Simulation summary

transition-state theory on r2SCAN+rVV10 gives the reaction Hf-N + H2O → Hf-OH + H-N of one molecule with one Hf-N bond in Hf₂Si₂O₅N₂ with an amorphous structure (at one 2.08 Å bond picked for a low transition state and for a low product, with the attacked Hf bonded to 3 N and 2 O, and the leaving N to 1 Si and 2 Hf at angles of 97° and 117° to the bond) (remark: not checked against measurements; a learned potential made the glass; other bonds change too; the search is unsure in glasses with a metal; includes the molecule's move from another atom, where it may react more easily; the attacked bond doesn't fully break; no tunnelling or back reaction) a log10(k/s⁻¹) at 400 °C, with the molecule already next to the bond of 12.7 and a log10(k/s⁻¹) at 900 °C, with the molecule already next to the bond of 12.9.
optB88-vdW//rev-vdW-DF2 predicts that an adsorbed F atom on the Si-terminated IrSi(011) surface (axes b < a < c) (remark: the same calculation in rev-vdW-DF2 missed its lab check on binding energies) has a harmonic free energy of adsorption at 10 Pa and 200 °C of -4.45 eV, a harmonic free energy of adsorption at 10 Pa and 300 °C of -4.24 eV and a harmonic free energy of adsorption at 10 Pa and 400 °C of -4.04 eV.
ωB97M-V/SMD//B3LYP-D4 predicts that the aqueous HF + HCl etch step that breaks the Si-Ge bond of the SiGe model cluster Si(GeH₃)(OH)₂-GeH₃ (with 3 extra water molecules treated explicitly, 1 mol L⁻¹ preassembled etchant, via an associative pathway) (remark: this method missed its lab check; ωB97M-V's barriers for Ge and SiGe are far above those from measured etch rates) has a contribution of the gas-phase electronic energy to Δ‡G at T = 25 °C of 18.5 kJ/mol, a continuum solvation term of the activation Gibbs energy ΔG‡ at 25 °C of -27.2 kJ/mol, a ΔZPVE term in ΔG‡ (25 °C) of 19.1 kJ/mol, a thermal enthalpy contribution to ΔG‡ at 25 °C of -1.9 kJ/mol and an entropic component of the activation free energy (−TΔS, 25 °C) of 58.4 kJ/mol.
rev-vdW-DF2 gives direct dissociation of SiC* to adsorbed C and adsorbed Si over Rh(211) (remark: not checked against measurements) a ΔEr (each adsorbed species calculated separately) of -1.00 eV.
DFT-r2SCAN gives a missing Si atom (v_{Si}) in α-quartz SiO₂ (space group P3₂21) (q = 0) (remark: such values missed their lab check) an O 1s binding energy shift from the defect-free crystal in the initial-state approximation, for one atom 3.4 Å from the defect centre (lower value of 2 site types at this distance) of -0.16 eV, an initial-state O 1s core-level binding energy shift relative to the pristine crystal for an atom 3.4 Å from the defect center (higher value of 2 inequivalent site types at that distance) of 0.07 eV, an O 1s binding energy shift from the defect-free crystal in the initial-state approximation, for one atom 3.6 Å from the defect centre (lower value of 2 site types at this distance) of -0.31 eV, an initial-state O 1s core-level binding energy shift relative to the pristine crystal for an atom 3.6 Å from the defect center (higher value of 2 inequivalent site types at that distance) of -0.13 eV, an initial-state ΔBE(O 1s) vs. defect-free crystal (single atom at r = 4.0 Å from defect center) of 0.09 eV and an initial-state ΔBE(O 1s) vs. defect-free crystal (single atom at r = 4.1 Å from defect center) of 0.03 eV.
DFT-PBEsol gives Mn at the Σ7 (21-30)[0001] symmetric tilt grain boundary in hcp Ru (substituting for Ru, 1.64 solute atoms per nm²) a magnetic moment of the Mn impurity of 3.40 μB.
HSE06 (relaxed in HSE06) gives F_O in amorphous In-Ga-Zn-O (In:Ga:Zn = 2:1:3) (at an O site originally bonded to Ga at 1.84 Å, Zn at 2.00 Å, Ga at 2.15 Å, In at 2.18 Å, Fermi level at the conduction band minimum, against ½F2 and ½O2) (remark: a learned potential made the glass; not checked against measurements; one site in one model) a charged-state formation energy (q = +1) of -0.59 eV and a charged-state formation energy (q = -1) of 0.36 eV.
HSE06 on r2SCAN+rVV10 geometries gives substitutional yttrium at the Zr site in the 180° polarization domain wall lying on (100) in Pca2_1 ZrO₂ (with the tetragonal pattern reversed and the polar layers in register, charge -1, defect at (0, 0, 0) of the non-polar parent's cell, one defect per 51 Å² of wall) (remark: not checked against measurements; uncorrected for its images' field, which can attract the wall) a defect binding energy at the domain wall, where positive values favor binding of 0.096 eV and an abs(E_domain 1 − E_domain 2) of the defect of 0.001 eV.
PBEsol ΔSCF on r2SCAN+rVV10 geometries predicts that a surface N atom (bonded to H and Si, and to Hf of the adsorbate; level with the adsorbate-free surface's top heavy atom) beside the adsorbed product of the step N-H* + N-HfCl3* → (N)2HfCl2* + HCl (earlier: HfCl4 binds at N-H and loses Cl as HCl) on NH₂/NH-terminated β-Si₃N₄(0001) with 6.0 NH₂ nm⁻² and 6.0 NH nm⁻² (θ = 0.67 nm⁻²) (remark: its lab check passed, but had no case like this; the product may have lower forms) has a N 1s BE (vs. E_vac of the adsorbate-free surface, one-point calibration to experiment) of 400.91 eV and a N 1s BE shift from the substrate signal of 0.36 eV.
B2GP-PLYP-D3(BJ)//ωB97X-D3(BJ) predicts that gaseous CoCp(NH3) (name: ammine(cyclopentadienyl)cobalt) (remark: not checked against measurements) has a vertical ionization energy of 6.14 eV and an adiabatic ionization energy (AIE) of 6.15 eV.
RPBE on rescaled r2SCAN geometries predicts that a freestanding 0.63-nm-thick (110)-oriented thin film of cubic RuAl (space group Pm-3m) (3-atomic-layer slab, ordered F adsorption on the top side at a coverage of 7.9 × 10¹⁴ atoms/cm²) (remark: not checked against measurements) has an adsorption energy per F atom relative to ½ F₂ (negative = bound, no ZPE) of -3.27 eV.
HSE06 on r2SCAN geometries predicts that an O atom (bonded to 4 In; 3.43 Å from the defect) at interstitial H (charge -1; as H on metal; nearest metals In at 1.8 Å, In at 1.9 Å, In at 2.6 Å, Zn at 3.2 Å and In at 3.6 Å) in non-crystalline InGaZnO₄ formed by cooling at 270 kelvin per picosecond (remark: such values missed their lab check; a learned potential made the glass; usually not the lowest form at this charge) has a ¹⁷O NMR quadrupolar coupling parameter C_Q of -1.42 MHz.
transition-state theory on r2SCAN+rVV10 gives HfCl4 adsorbed on a full inhibitor layer of (dimethylamino)trimethylsilane (bound by SiMe3(NMe2) + H* → SiC3H9* + C2H7N; 3.9 per nm²) on amorphous Ta2O5 with 4.7 OH per nm² (1.27 nm² cell, gas at 10 Pa) (remark: not checked against measurements; one patch of a glass that a learned potential made; the slab has a lower form; with estimated vibrations) a common logarithm of the fraction of sites occupied by the intact molecule at equilibrium at 250 °C, disregarding reactions of -9.5.
PBEsol on r2SCAN geometries predicts that Ru on W's site in amorphous Ni55W45 (mean over sites) (remark: the same calculation in r2SCAN missed its lab check; a learned potential made the glass; only 1 site gave a value; sites were chosen for an easy hop of the host's atom) has a ΔQ relative to W self-diffusion (ΔEm − Eb, vacancy mechanism, Eb > 0 for attraction) of -0.14 eV.
RPBE//rev-vdW-DF2 gives SiBr₃CH₃* → SiBr₂CH₃* + Br* on the Si-terminated TaSi₂(10-12) surface (remark: the reactant is unbound in this method, so this means little) an ETS − EIS, with the adsorbed reactant as initial state of 0.66 eV.
DFT-r2SCAN gives a Ga atom (bonded to 4 O; 3.57 Å from the defect) at an O vacancy (charge +2; the missing O was bonded to 2 Ga and 1 Zn; nearest metals Zn at 1.6 Å, Ga at 2.4 Å, Ga at 2.7 Å, Zn at 3.5 Å and Ga at 3.5 Å) in amorphous In-Ga-Zn oxide (In:Ga:Zn = 2:3:1) (remark: not checked against measurements; a learned potential made the glass; without the cell's charged background, about 0.2 eV higher per unit of positive charge; with the core hole its sign may differ) an initial-state ΔBE(Ga 1s) vs. the Ga mean in the defect-free film of -0.12 eV and an initial-state ΔBE(Ga 1s) vs. the same atom without the defect of 0.00 eV.
DFT-HSE06 gives O at an interstitial site in amorphous In-Ga-Zn oxide (In:Ga:Zn = 1:2:1 at. ratio) (at a site where it rests at charge 0 as a peroxide ion, with O bonded to In at 2.11 Å, Zn at 2.11 Å, and O bonded to Ga at 1.85 Å, In at 2.32 Å) (remark: a learned potential made the glass; not checked against measurements, and a related check on crystals missed; a single hole may be bound too weakly; one site in one model) a (0/−) defect level below the bottom of the conduction band of 1.02 eV, a (−/2−) defect level below the bottom of the conduction band of 1.67 eV, a (0/−) defect level above the top of the valence band of 1.85 eV and a (−/2−) defect level above the top of the valence band of 1.20 eV.
DFT-PBEsol predicts that Lu_Si-V_Si pair in orthorhombic LuSi (space group Cmcm) (remark: the same calculation in r2SCAN missed its lab check on diffusion in compounds) has a defect formation energy (effective), E_f^eff, for the on-stoichiometry crystal at 300 °C of 5.31 eV.
r2SCAN+rVV10//rev-vdW-DF2 gives SiH(CH₃)₂/Ir(111) (remark: the same calculation in rev-vdW-DF2 missed its lab check; some starts fell apart, so it may be short-lived) an E_f [CH₄(g)/SiH₄(g)/H₂(g) reference] of -1.03 eV.
DFT (LDA) predicts that anatase TiO2 with 1 Sc for Ti and 1 Cl for O in 8 formula units (lowest arrangement found, stress-free, space group Cm, the ideal anatase cell's axes a ≤ b) (remark: not checked against measurements; functionals give different space groups; includes local shifts around the defects) has an average polar displacement of Ti along a of 0.068 Å, an average polar shift of Ti in the b direction of 0.000 Å and a c component of the average Ti polar displacement of 0.018 Å.
r2SCAN+rVV10 gives an Y_Hf + V_O complex at the (100)-plane 180° domain wall in Pca2₁ orthorhombic HfO₂ (wall without tetragonal-mode reversal or polar-layer shift, moving with O kept inside its metal tetrahedron, one q = +1 complex per 51 Å² of wall, located at (0, 0, 0) and (0.25, -0.25, 0.25) in the non-polar parent cell, 3-fold O site) (remark: not checked against measurements; the defect changes its form as the wall passes; a layer can be half reversed, so the wall's places are only nominal; the wall slides freely from some places; the fixed cell favours places midway through a step; depends on the cell's width; uncorrected for its images' field, which can attract the wall) a largest overall uphill energy for the domain wall to get past the defect, easier of the two directions of 0.881 eV and an Ea for domain-wall motion past the defect (overall, hard direction) of 1.019 eV.
r2SCAN-D4//PBE0-D3(BJ) gives the gas-phase reaction ZnMe(NHiPr) → ZnHMe + HN=CMe2 (remark: not checked against measurements) a reaction enthalpy ΔHr at T = 298 K of 96.2 kJ/mol.
r2SCAN+rVV10 predicts that a 6-atom Cu cluster on bare WC(0001), ending in W (lowest flat-lying form) has a smallest Cu-Cu separation within the cluster of 2.52 Å, a distance to the nearest surface W atom of 2.41 Å, a net atomic charge summed over the cluster, Bader method of -1.41 e, a sum of the Hirshfeld spin moments of the cluster atoms of 0.0 μB and an energy to detach the cluster from the support with its shape held frozen (positive if bound) of 13.40 eV.
LC-ωPBE-D3(BJ)/SMD//B3LYP-D4 predicts that the aqueous cleavage of the Si-Si bond of SiH2(OH)-SiH(SiH3)2 (a cluster model of silicon) by HF2⁻ (3 further explicit waters, etchant at 1 mol/L, associative path) (remark: this method missed its lab check) has a Gibbs free energy of the reactant complex relative to the separated reactants at 25 °C of 22.0 kJ/mol, a G_rel of the 1st TS (forming Si–F bond, 25 °C, zero at separated reactants) of 57.5 kJ/mol, a Gibbs energy change from the separated reactants to the first intermediate (adduct) at 25 °C of 33.6 kJ/mol, a G_rel of the second TS (Si–Si bond rupture, 25 °C, zero at the isolated reactants) of 66.4 kJ/mol, a G(INT2) − G(separated reactants) at 25 °C (bond broken, new group on the center) of 57.2 kJ/mol and a G(TS3, H transfer) − G(isolated reactants) at 25 °C of 57.8 kJ/mol.
harmonic transition-state theory on rev-vdW-DF2 predicts that the reaction Al(CH3CH(CH2)CH3)(Cp)* → Al(Cp)* + CH3CH(CH2)CH3* on Al/Ni-terminated NiAl(110) (remark: this method missed its lab check on barriers) has a log10(k1/s⁻¹), forward step, T = 200 °C of 8.4, a log10(k1/s⁻¹), forward step, T = 300 °C of 9.1, a log10(k1/s⁻¹), forward step, T = 400 °C of 9.5 and a base-10 logarithm of the per-site reverse rate constant in s⁻¹ at 300 °C and unit coverages of 8.5.
DFT-r2SCAN gives off-center substitutional O at the Si site in orthorhombic PtSi (space group Pnma) (remark: not checked against measurements; the crystal distorts easily, so it may depend on the cell; may depend on the cell's size) a relative formation energy of O (most stable site = 0) under extreme Pt-rich conditions, at which a native defect forms at no energy cost of 1.88 eV, a relative formation energy of O (most stable site = 0) under extreme Si-rich conditions, at which a native defect forms at no energy cost of 2.99 eV and a ΔEf relative to the most stable O site (midpoint chemical potentials) of 2.44 eV.
LAK on r2SCAN geometries gives a Ga atom (bonded to 4 O; 3.23 Å from the defect) at an O vacancy (charge +2; the missing O was bonded to 1 Ga and 2 Zn; nearest metals Zn at 2.0 Å, Ga at 2.0 Å, Zn at 2.5 Å, Zn at 3.2 Å and Ga at 3.2 Å) in amorphous Ga-Zn oxide (Ga:Zn = 1:5) (remark: such values missed their lab check; a learned potential made the glass) a ⁷¹Ga quadrupolar coupling constant C_Q of 25.9 MHz.
rev-vdW-DF2 on r2SCAN+rVV10 geometries gives the reaction Sr-O + H2O → Sr-OH + H-O of one molecule with one Sr-O bond in SrTiO₃ with an amorphous structure (lowest obtained in a survey of bonds of the same type) (remark: barely checked against measurements; a learned potential made the glass; probably about 0.2 eV too low, to judge by coupled cluster on molecules; the search is unsure in glasses with a metal; the attacked bond doesn't fully break) a transition-state energy relative to the gas-phase molecule and pristine glass of -0.90 eV.
ωB97X-D3(BJ) gives gaseous MoO2H2⁻ (doublet, anion of: dihydridodioxomolybdenum) a stockholder (Hirshfeld) charge on Mo of 0.43 e, a q_Hirshfeld per O atom of -0.51 e, a q_Hirshfeld per H atom of -0.20 e, a Hirshfeld spin on Mo of 0.89, an unpaired spin population on each oxygen from Hirshfeld analysis of 0.03 and an unpaired spin population on each hydrogen from Hirshfeld analysis of 0.03.
PW6B95-D3(BJ)//ωB97X-D3(BJ) gives the product complex of the gas-phase protolysis Ni(acac)2 + HCl → Ni(acac)Cl + Hacac (triplet; Hacac: acetylacetone (enol), acac: acetylacetonate) (remark: not checked against measurements; a ground state's spin is unsure) a H − H(separated reactants) at 298 K of -57.9 kJ/mol.
DFT-HSE06 gives interstitial N (Nᵢ) in B4 ZnO (spin state with total moment 0 μB for defect charge +3 and 1 μB for defect charge +2) (remark: the same atoms are lower as another defect; one charge is never the lowest (negative U); such values missed their lab check) a lattice relaxation energy in charge state +3, starting from the relaxed structure of charge state +2 of 1.43 eV, an electron–phonon coupling strength (Huang–Rhys factor) in charge state +3, from the geometry of charge state +2 of 54, a ħω_eff, charge state q = +3, along the +3/+2 configuration coordinate of 24 meV, a lattice relaxation energy in charge state +2, starting from the relaxed structure of charge state +3 of 1.51 eV, an electron–phonon coupling strength (Huang–Rhys factor) in charge state +2, from the geometry of charge state +3 of 57 and a ħω_eff, charge state q = +2, along the +3/+2 configuration coordinate of 24 meV.
DFT-r2SCAN predicts that gallium interstitial in amorphous AlN (total charge +1, sample mean over the set of cells) (remark: a learned potential made the glass) has a Bader charge of Ga in the initial state of the migration of 0.42 e, a net spin moment at the start of migration of 0 μB, a nearest-neighbor distance of Ga in the initial state of migration of 1.91 Å and an E_strain(IS) of the amorphous host, migration of 3.10 eV.